Calculated properties

amorphous In-Ga-Zn-O (In:Ga:Zn = 4:2:3), In atom (bonded to 4 O; to 5 O without the defect; 3.92 Å from the defect) at an O vacancy (charge +2; the missing O was bonded to 2 In, 1 Ga and 1 Zn; nearest metals Zn at 1.8 Å, Ga at 2.5 Å, In at 2.6 Å, In at 2.7 Å and Zn at 3.5 Å) by HSE06 on r²SCAN geometries (remark: such values missed their lab check, which had only other elements; a learned potential made the glass; the structure isn't a minimum in HSE06) -> quadrupole coupling C_Q of ¹¹⁵In -381 MHz
amorphous InGaZnO4 of low density (4.75 g/cm³), In atom (bonded to 4 O; to 5 O without the defect; 2.32 Å from the defect) at an O vacancy (charge +2; the missing O was bonded to 2 In and 1 Ga; nearest metals In at 2.1 Å, In at 2.3 Å, Ga at 2.7 Å, Ga at 3.3 Å and Ga at 3.9 Å) by DFT (r2SCAN) (remark: such values missed their lab check, which had only other elements; a learned potential made the glass) -> quadrupole coupling C_Q of ¹¹⁵In -304 MHz, field-gradient asymmetry η 0.69
amorphous In-Ga-Zn-O (In:Ga:Zn = 3:1:1), In atom (bonded to 5 O at 2.03 to 2.38 Å), sample 1, generated by quenching, no defect introduced by LAK on r²SCAN geometries (remark: such values missed their lab check, which had only other elements; a learned potential made the glass; the sign means little, as η is near 1) -> quadrupole coupling C_Q of ¹¹⁵In -108 MHz
amorphous In-Ga-Zn-O (In:Ga:Zn = 2:1:3), In atom (bonded to 5 O at 2.11 to 2.21 Å), sample 2, generated by quenching, no defect introduced by LAK on r²SCAN geometries (remark: such values missed their lab check, which had only other elements; a learned potential made the glass) -> quadrupole coupling C_Q of ¹¹⁵In -111 MHz
amorphous In-Ga-Zn-O (In:Ga:Zn = 5:1:3), In atom (bonded to 5 O; 3.77 Å from the defect) at interstitial H (charge -1; as H on metal; nearest metals Zn at 1.7 Å, Ga at 1.7 Å, Zn at 2.8 Å, Zn at 2.9 Å and Ga at 3.1 Å) by HSE06 on r²SCAN geometries (remark: such values missed their lab check, which had only other elements; a learned potential made the glass; usually not the lowest form at this charge; includes a lasting rearrangement of the glass) -> quadrupole coupling C_Q of ¹¹⁵In -429 MHz
amorphous In-Ga-Zn-O (In:Ga:Zn = 1:1:2), In atom (bonded to 5 O and 1 H; to 5 O without the defect; 1.87 Å from the defect) at interstitial H (charge -1; as H on metal; nearest metals In at 1.8 Å, In at 1.9 Å, Zn at 2.2 Å, Zn at 2.9 Å and Zn at 3.2 Å) by DFT (r2SCAN) (remark: such values missed their lab check, which had only other elements; a learned potential made the glass; usually not the lowest form at this charge; includes a lasting rearrangement of the glass) -> quadrupole coupling C_Q of ¹¹⁵In -123 MHz, field-gradient asymmetry η 0.86
In₂O₃ in the amorphous state, In atom (bonded to 5 O; 3.65 Å from the defect) at an O vacancy holding two H (charge 0; as two H on metals; the missing O was bonded to 4 In; nearest metals In at 2.1 Å, In at 2.4 Å, In at 2.7 Å, In at 2.8 Å and In at 3.5 Å) by LAK on r²SCAN geometries (remark: such values missed their lab check, which had only other elements; a learned potential made the glass; includes a lasting rearrangement of the glass) -> quadrupole coupling C_Q of ¹¹⁵In 221 MHz
amorphous In-Ga-Zn-O (In:Ga:Zn = 2:1:1), In atom (bonded to 5 O at 2.07 to 2.32 Å) (the lower in coupling of 2 such), sample 7, generated by quenching, no defect introduced by LAK on r²SCAN geometries (remark: such values missed their lab check, which had only other elements; a learned potential made the glass; the sign means little, as η is near 1) -> quadrupole coupling C_Q of ¹¹⁵In -168 MHz
amorphous In-Ga-Zn-O (In:Ga:Zn = 3:1:2), In atom (bonded to 6 O at 2.11 to 2.35 Å), sample 5, generated by quenching, no defect introduced by r²SCAN with semicore states (remark: such values missed their lab check, which had only other elements; a learned potential made the glass) -> quadrupole coupling C_Q of ¹¹⁵In 196 MHz
In-Zn-O in the amorphous phase (In:Zn at. ratio 1:1), In atom (bonded to 5 O; 2.16 Å from the defect) at an O vacancy (charge 0; the missing O was bonded to 4 In; nearest metals In at 1.7 Å, In at 2.2 Å, In at 2.3 Å, In at 2.6 Å and Zn at 3.1 Å) by HSE06 on r²SCAN geometries (remark: such values missed their lab check, which had only other elements; a learned potential made the glass; includes a lasting rearrangement of the glass; the sign means little, as η is near 1) -> quadrupole coupling C_Q of ¹¹⁵In -130 MHz
amorphous In-Ga oxide (In:Ga = 3:1), In atom (bonded to 6 O; 2.52 Å from the defect) at interstitial H (charge +1; as a hydroxyl; nearest metals Ga at 2.4 Å, In at 2.5 Å, Ga at 2.5 Å, In at 2.5 Å and In at 2.6 Å) by LAK on r²SCAN geometries (remark: such values missed their lab check, which had only other elements; a learned potential made the glass; the structure isn't a minimum in HSE06) -> quadrupole coupling C_Q of ¹¹⁵In -194 MHz
amorphous In-Ga-Zn-O (In:Ga:Zn = 2:2:1), In atom (bonded to 5 O at 2.04 to 2.47 Å), sample 4, generated by quenching, no defect introduced by DFT (r2SCAN) (remark: such values missed their lab check, which had only other elements; a learned potential made the glass) -> quadrupole coupling C_Q of ¹¹⁵In -170 MHz, field-gradient asymmetry η 0.64
amorphous In-Ga-Zn-O (In:Ga:Zn = 10:1:1), In atom (neighbours O at 2.06, 2.12, 2.13, 2.19 and 2.24 Å; nearest metal In at 3.23 Å; 2.27 Å from the defect) at an O vacancy (charge +2; the missing O was bonded to 3 In and 1 Zn; nearest metals Zn at 2.3 Å, In at 2.3 Å, In at 2.4 Å, In at 2.7 Å and Zn at 3.1 Å) by HSE06 on r²SCAN geometries (remark: such values missed their lab check, which had only other elements; a learned potential made the glass; the sign means little, as η is near 1) -> quadrupole coupling C_Q of ¹¹⁵In -101 MHz, field-gradient asymmetry η 0.98
amorphous In-Ga-Zn-O (In:Ga:Zn = 3:2:1), In atom (bonded to 5 O; 2.86 Å from the defect) at an O vacancy (charge 0; the missing O was bonded to 2 In and 2 Ga; nearest metals In at 1.9 Å, Ga at 2.2 Å, In at 2.3 Å, Ga at 2.4 Å and In at 2.9 Å) by DFT (r2SCAN) (remark: such values missed their lab check, which had only other elements; a learned potential made the glass) -> quadrupole coupling C_Q of ¹¹⁵In 87 MHz, field-gradient asymmetry η 0.35
amorphous In-Ga-Zn-O (In:Ga:Zn = 4:1:1), In atom (bonded to 6 O at 2.05 to 2.35 Å), sample 2, generated by quenching, no defect introduced by LAK on r²SCAN geometries (remark: such values missed their lab check, which had only other elements; a learned potential made the glass; the sign means little, as η is near 1) -> quadrupole coupling C_Q of ¹¹⁵In -222 MHz
amorphous In-Zn oxide (In:Zn = 1:3), In atom (with a share of the trapped electrons; neighbours O at 2.05, 2.12, 2.14 and 2.41 Å; nearest metal Zn at 2.90 Å; 1.98 Å from the defect) at an O vacancy (charge 0; the missing O was bonded to 1 In and 3 Zn; nearest metals Zn at 1.7 Å, Zn at 1.8 Å, In at 2.0 Å, Zn at 2.4 Å and In at 3.3 Å) by HSE06 on r²SCAN geometries (remark: such values missed their lab check, which had only other elements; a learned potential made the glass) -> quadrupole coupling C_Q of ¹¹⁵In 134 MHz, field-gradient asymmetry η 0.29